Calculated properties

Compound & Functional & Remark & Result \\
\hline
BP(110)/CuInO$_2$(01$\bar{1}$2) heterostructure & r²SCAN+rVV10 with HSE06 band edges & - & valence band offset of the film with respect to the substrate 0.429 eV; conduction band offset of the film with respect to the substrate 0.692 eV \\
SnNb$_2$O$_6$(100) deposited on Ta$_3$N$_5$(001) & r²SCAN+rVV10 & - & work of interfacial separation 1.18 J m-2; minimum distance across the interface d$_{min}$ 2.11 angstrom; interface dipole potential 0.0440 eV \\
Pm-3m ScAl3(111) on P3121 GeO2(10-10) & r²SCAN+rVV10 with HSE06 band edges & this method failed a lab check: a barrier's change between two metals on one substrate & n-type Schottky barrier height 0.461 eV; p-type Schottky barrier height 4.97 eV \\
Cu$_2$GeS$_3$(010)/cubic ZnS(110) heterostructure & r²SCAN+rVV10 with HSE06 band edges & - & valence band offset of the film with respect to the substrate 1.49 eV; conduction band offset of the film with respect to the substrate -0.684 eV \\
tetragonal YSi$_2$(101) deposited on HfGe$_2$(001) & r²SCAN+rVV10 & - & work of interfacial separation 2.56 J m-2; minimum distance across the interface d$_{min}$ 2.54 angstrom; contact potential across the interface -0.697 eV \\
Pmc21 AlInN2(110) [wurtzite (10-10)] on P63/m Ca5P3O12F(11-20) & r²SCAN+rVV10 with HSE06 band edges & - & valence band offset of the film with respect to the substrate 2.06 eV; conduction band offset of the film with respect to the substrate -2.97 eV \\
rhombohedral GeTe(11$\bar{2}$0)/trigonal SiO$_2$(01$\bar{1}$1) heterostructure & r²SCAN+rVV10 with HSE06 band edges & - & valence band offset of the film with respect to the substrate 4.23 eV; conduction band offset of the film with respect to the substrate -2.93 eV \\
NbAs$_2$(001) deposited on Nb$_{21}$S$_8$(110), fit 2 & r²SCAN+rVV10 & - & work of interfacial separation 3.90 J m-2; minimum distance across the interface d$_{min}$ 2.38 angstrom; contact potential across the interface 1.45 eV \\
Ag(111) on HfO2(001) (baddeleyite structure) & r²SCAN+rVV10 & this method failed a lab check: a work of adhesion's change between two substrates & work of separation (WoS) 0.800 J m-2; work of adhesion W$_{ad}$ (at most 2γ_metal) 0.805 J m-2; Young's contact angle 111 ° \\
I-42d ZnGeP2(100) on F-43m ZnS(100), fit 2 & r²SCAN+rVV10 with HSE06 band edges & - & valence band offset of the film with respect to the substrate 1.56 eV; conduction band offset of the film with respect to the substrate 0.0221 eV \\
RuAl(110)/LaAlO$_3$(10$\bar{1}$4) & r²SCAN+rVV10 with HSE06 band edges & - & n-type Schottky barrier height 1.66 eV \\
P63mc BeO(11-20) on Pa-3 RuTe2(100) & r²SCAN+rVV10 & - & work of interfacial separation 0.370 J m-2; minimum distance across the interface d$_{min}$ 2.89 angstrom; interface dipole potential 0.0544 eV \\
amorphous SiO$_2$/HfO$_2$ interface modified by an oxide layer of 75 at.% Nd and 25 at.% Ti on a cation basis & DFT (r2SCAN) & a learned potential made the glass & thickness increase 2.65 angstrom; per-cation energy referenced to the corresponding crystalline oxide -0.303 eV \\
MnBi(10$\bar{1}$0) deposited on RuO$_2$(100) & r²SCAN+rVV10 & - & work of interfacial separation 2.16 J m-2; minimum distance across the interface d$_{min}$ 1.92 angstrom \\
MnPt(110)/Na$_2$Se(111) interface & r²SCAN+rVV10 with HSE06 band edges & this method failed a lab check: a barrier's change between two metals on one substrate & n-type Schottky barrier height 0.716 eV; p-type Schottky barrier height 2.23 eV \\
F-43m ZnSe(100) on C2/c Ba2ZnO3(001) & r²SCAN+rVV10 & - & work of interfacial separation 0.973 J m-2; minimum distance across the interface d$_{min}$ 1.88 angstrom; interface dipole potential 1.87 eV \\
Cr$_3$Si(111) deposited on ZrS$_2$(0001) & r²SCAN+rVV10 & this method failed a lab check: work of separation & work of interfacial separation 2.37 J m-2 \\
R-3m RbErO2(0001) on I-42d AgAlSe2(103), fit 3 & r²SCAN+rVV10 & - & work of interfacial separation 0.319 J m-2; minimum distance across the interface d$_{min}$ 3.40 angstrom; interface dipole potential -3.40 eV \\
SnSe(100) (Pnma)/hexagonal CdS(10$\bar{1}$0) heterostructure & r²SCAN+rVV10 with HSE06 band edges & - & valence band offset of the film with respect to the substrate 1.27 eV; conduction band offset of the film with respect to the substrate 0.0588 eV \\
VIr$_3$(100) deposited on ZnGa$_2$Se$_4$(100) & r²SCAN+rVV10 & this method failed a lab check: work of separation & work of interfacial separation 2.56 J m-2 \\
LiRhO$_2$(0001) deposited on HfS$_2$(0001) & r²SCAN+rVV10 & - & work of interfacial separation 0.537 J m-2; minimum distance across the interface d$_{min}$ 2.72 angstrom; interface dipole potential -2.34 eV \\
AlInAs$_2$(100) [zincblende (110)] deposited on Gd$_3$NbO$_7$(100) & r²SCAN+rVV10 & - & work of interfacial separation 1.60 J m-2; minimum distance across the interface d$_{min}$ 1.76 angstrom; interface dipole potential 2.31 eV \\
Ti$_3$Lu electrode on a-HfO$_2$ & r²SCAN with HSE06 band edges & a learned potential made the glass; doubtful & p-type Schottky barrier height 4.51 eV \\
Sr$_3$Sn$_2$O$_7$(100)/LaN(100) heterostructure & r²SCAN+rVV10 with HSE06 band edges & - & valence band offset of the film with respect to the substrate -2.86 eV; conduction band offset of the film with respect to the substrate 0.631 eV \\